crystal & space group & case & functional & remark & result & experiment \\
\hline
ZnCuP2O7 & #5 & - & r²SCAN and HSE06 & - & high-frequency relative permittivity 3.04; n 1.74; Δn 0.074; R (below Eg) 0.074; electronic dipole polarizability 11.5 Å³ per formula unit; highest polar LO phonon frequency 1236 cm-1 & - \\
orthorhombic-I zirconium oxide & - & p-type conduction & HSE06 + SOC & - & thermopower at 900 K for a doping level of 1e+18 cm⁻³ 774 μV/K; thermopower at 900 K for a doping level of 1e+19 cm⁻³ 576 μV/K; thermopower at 900 K for a doping level of 1e+20 cm⁻³ 377 μV/K; thermopower at 900 K for a doping level of 1e+21 cm⁻³ 178 μV/K & - \\
UCu2Sr2S5 & #12 & - & r²SCAN and HSE06 & - & static dielectric constant ε0 14 & - \\
BiYO3 & #161 & conduction electrons & HSE06 + SOC & - & maximum PF/τ at 300 K 11 ×10¹⁰ W/(m K² s); maximum PF/τ at 600 K 24 ×10¹⁰ W/(m K² s); maximum PF/τ at 900 K 33 ×10¹⁰ W/(m K² s) & - \\
terbium calcium oxyborate & #8 & - & DFT (r2SCAN) & signs depend on the cell's orientation & second harmonic generation (SHG) coefficient d12 1.80 pm/V; second harmonic generation (SHG) coefficient d32 1.17 pm/V; second harmonic generation (SHG) coefficient d13 -0.96 pm/V; second harmonic generation (SHG) coefficient d33 -0.70 pm/V; second harmonic generation (SHG) coefficient d11 -0.59 pm/V; second harmonic generation (SHG) coefficient d31 -0.54 pm/V & - \\
Cu2P7 & #12 & - & DFT (r2SCAN) & - & centroid of the Cu-projected phonon DOS 147 cm-1; centroid of the P-projected phonon DOS 319 cm-1 & - \\
NiTlNaF6 & #163 & at 300 K & r²SCAN+U & - & phonon thermal conductivity in the a direction inside one 100 nm grain 1.7 W m⁻¹ K⁻¹; lattice thermal conductivity along the b axis within a single 100 nm grain 1.7 W m⁻¹ K⁻¹; single-grain lattice thermal conductivity κl (c axis, 100 nm grain) 1.0 W m⁻¹ K⁻¹ & - \\
CuZrGe & #62 & - & DFT (r2SCAN) & - & resistivity ρ at 300 K 34 micro-ohm cm & - \\
Cu3Fe4V6O24 & P1 & - & r²SCAN+U and HSE06 & - & highest polar LO phonon frequency 1032 cm-1 & - \\
ZnIn2SeS3 & P1 & - & r²SCAN+rVV10 & - & ΔEf -0.8 eV/atom & - \\
V2Ni2SrO8 & #110 & at 600 K & r²SCAN+U & - & median mean free path of heat-carrying phonons 7.4 nm; median group velocity vg of the heat carriers 2.6 km/s; median relaxation time τ of the heat carriers 2.9 ps & - \\
CuZn2GaTe4 & I-42m & - & r²SCAN+rVV10 & - & root mean square atomic displacement (Te, ∥ c, 298 K) 0.101 Å; u_rms of Te perpendicular to c at 298 K 0.102 Å & - \\
In2Se2S & #12 & at 300 K & r²SCAN+rVV10 & - & median mean free path of heat-carrying phonons 32 nm; median group velocity vg of the heat carriers 1.7 km/s; median relaxation time τ of the heat carriers 16 ps & - \\
Ba2AlTaO6 & R-3m & at 600 K & DFT (r2SCAN) & - & phonon thermal conductivity in the a direction inside one 100 nm grain 2.2 W m⁻¹ K⁻¹; lattice thermal conductivity along the b axis within a single 100 nm grain 2.2 W m⁻¹ K⁻¹; single-grain lattice thermal conductivity κl (c axis, 100 nm grain) 2.5 W m⁻¹ K⁻¹ & - \\
pyrite-type magnesium fluoride & - & - & hybrid DFT (HSE06) & - & high-frequency relative permittivity 2.01; n 1.42; Δn 0.000; R (below Eg) 0.030; electronic dipole polarizability 1.81 Å³ per formula unit & MgF2 (P42/mnm): refractive index 1.378 (at 1000 nm, Kodak Irtran 1), size of the birefringence 0.012 (single crystal, green light, optically positive); MgF2 (rutile, P42/mnm): electronic permittivity 1.9 \\
Cu3Sr2O4Cl2 & #139 & at 600 K & DFT (r2SCAN) & - & phononic part of the thermal conductivity 2.1 W m⁻¹ K⁻¹; isotope-pure lattice thermal conductivity (LTC) 2.1 W m⁻¹ K⁻¹; phonon thermal conductivity κph in grains of size 100 nm 1.9 W m⁻¹ K⁻¹; phononic thermal diffusivity 0.92 mm²/s; volumetric specific heat at constant volume 2.31 MJ/(m³ K); heat-capacity-weighted anharmonic phonon linewidth as a percentage of frequency 6.8 & - \\
CdI2-type magnesium iodide & #164 & p-type conduction & r²SCAN + SOC & - & thermopower at 600 K for a doping level of 1e+18 cm⁻³ 672 μV/K; thermopower at 600 K for a doping level of 1e+19 cm⁻³ 475 μV/K; thermopower at 600 K for a doping level of 1e+20 cm⁻³ 282 μV/K; thermopower at 600 K for a doping level of 1e+21 cm⁻³ 113 μV/K & - \\
hafnium trisulfide & #63 & - & r²SCAN+rVV10 & has imaginary modes & most negative phonon frequency -18 cm-1; highest phonon frequency ω_max 539 cm-1 & - \\
GaCdAgTe3 & #8 & conduction electrons & HSE06 + SOC & - & thermopower at 900 K for a doping level of 1e+18 cm⁻³ -366 μV/K; thermopower at 900 K for a doping level of 1e+19 cm⁻³ -256 μV/K; thermopower at 900 K for a doping level of 1e+20 cm⁻³ -160 μV/K & - \\
Ag2GaAlO4 & P-3m1 & - & DFT (r2SCAN) & - & highest polar LO phonon frequency 792 cm-1 & - \\
ZrCaN2 & #166 & - & DFT (r2SCAN) & - & Fröhlich coupling constant α for electrons 0.856; electron polaron stabilization energy 61 meV; electron polaron effective mass 0.37 mₑ; hole Fröhlich coupling constant 1.03; polaronic binding energy of a hole 74 meV; h⁺ polaron eff. mass 0.63 mₑ & - \\
VCl3 & P-1 & at 600 K & r²SCAN+U+rVV10 & - & median vg (heat carriers, lowest-κ direction) 1.5 km/s; τ_median of heat carriers along the axis of smallest κ 6.6 ps & - \\
InCa & #139 & - & DFT (r2SCAN) & - & plasma frequency 4.1 eV; root mean square electron velocity on the Fermi surface 0.67 ×10⁶ m/s; total DOS at the Fermi level (both spins) 0.40 per eV per atom; electron–phonon coupling constant λ 0.33; transport electron-phonon coupling constant 0.36; phonon energy at which the cumulative transport electron-phonon coupling reaches half its total 9.5 meV & - \\
Zr2ZnCaN4 & #63 & at 300 K & DFT (r2SCAN) & - & phononic part of the thermal conductivity 2.9 W m⁻¹ K⁻¹; isotope-pure lattice thermal conductivity (LTC) 2.9 W m⁻¹ K⁻¹; phonon thermal conductivity κph in grains of size 100 nm 2.5 W m⁻¹ K⁻¹; phononic thermal diffusivity 1.1 mm²/s; volumetric specific heat at constant volume 2.57 MJ/(m³ K); heat-capacity-weighted anharmonic phonon linewidth as a percentage of frequency 5.0 & - \\
Sn2OF2 & #12 & conduction electrons & r²SCAN + SOC & - & (PF/τ)_max (300 K, abs(S) ≥ 100 μV/K) 8.1 ×10¹⁰ W/(m K² s) & - \\
KAlSi3O8 & P-1 & holes & HSE06 + SOC & The holes are so heavy that they may hop rather than move in bands, which the calculation assumes & maximum PF/τ at 300 K 7.8 ×10¹⁰ W/(m K² s); maximum PF/τ at 600 K 8.0 ×10¹⁰ W/(m K² s); maximum PF/τ at 900 K 7.8 ×10¹⁰ W/(m K² s) & - \\
Cu2SiSeS2 & #44 & - & DFT (r2SCAN) & - & maximum thickness-shear electromechanical coupling coefficient k² 0.2 %; largest effective e31 of a substrate-clamped film 0.12 C/m²; energy-harvesting figure of merit FOM_max 0.1 GPa & - \\
silver difluoride & #64 & - & DFT (r2SCAN) & has imaginary modes & most negative phonon frequency -29 cm-1; highest phonon frequency ω_max 513 cm-1; highest zone-centre LO frequency 513 cm-1 & - \\
FeLa3O7 & #63 & - & r²SCAN+U & may be too low, without LO-TO splitting & highest phonon frequency ω_max 569 cm-1 & - \\
PdMg6O8 & #225 & conduction electrons & r²SCAN + SOC & - & thermopower at 900 K for a doping level of 1e+18 cm⁻³ -711 μV/K; thermopower at 900 K for a doping level of 1e+19 cm⁻³ -513 μV/K; thermopower at 900 K for a doping level of 1e+20 cm⁻³ -316 μV/K; thermopower at 900 K for a doping level of 1e+21 cm⁻³ -135 μV/K & - \\
BaTiAs2O8 & #12 & p-type conduction & r²SCAN + SOC & - & thermopower at 600 K for a doping level of 1e+18 cm⁻³ 772 μV/K; thermopower at 600 K for a doping level of 1e+19 cm⁻³ 573 μV/K; thermopower at 600 K for a doping level of 1e+20 cm⁻³ 375 μV/K; thermopower at 600 K for a doping level of 1e+21 cm⁻³ 179 μV/K & - \\
SrMnSi2O6 & C2/c & at 300 K & r²SCAN+U & - & phonon thermal conductivity in the a direction inside one 100 nm grain 2.9 W m⁻¹ K⁻¹; lattice thermal conductivity along the b axis within a single 100 nm grain 2.5 W m⁻¹ K⁻¹; single-grain lattice thermal conductivity κl (c axis, 100 nm grain) 4.8 W m⁻¹ K⁻¹ & - \\